First-principles data

The vacancy-mediated jump of one Cr solute atom into an adjacent vacant Cu site in cubic copper (Cu) (Fm-3m, No. 225) (jump distance 2.53 Å, fractional displacement (0, 0.5, 0.5)) was studied in PBEsol (remark: not checked against measurements), where its forward hop barrier equals 0.66 eV.

Within r2SCAN+rVV10, initially bare rutile TiO2(110), after replacing 3.5 O per nm² by 2 F each (1.15 nm² cell) (remark: sensitive to the slab's thickness) is found to have a back-bond scission count per cell of 0.0.

Within HSE06 on r2SCAN geometries, a Ga atom (bonded to 4 O; 2.44 Å from the defect) at interstitial H (charge +1; as a hydroxyl; nearest metals Ga at 2.3 Å, Ga at 2.4 Å, Ga at 2.4 Å, Ga at 2.8 Å and Ga at 3.0 Å) in a-Ga2O3 (remark: such values missed their lab check; a learned potential made the glass) is found to have a ⁷¹Ga quadrupolar coupling constant C_Q of -17.4 MHz.

Within r2SCAN+rVV10, the reaction [C5H7O2]* + Hf(OtBu)4 → OtBu* + [C5H7O2]Hf(OtBu)3* (Hf(OtBu)4 = tetrakis(tert-butoxo)hafnium) at a full inhibitor layer of acetylacetone (enol) (bound by Hacac + OH* → C5H7O2* + H2O; 3.3 per nm²) on amorphous HfO2 with 6.7 OH per nm² (1.19 nm² cell) (remark: not checked against measurements; a higher saddle may lie on the way; an unconfirmed saddle; crowded by its periodic images; one patch of a glass that a learned potential made) is found to have an activation energy Ea referenced to the adsorbed state of 3.43 eV.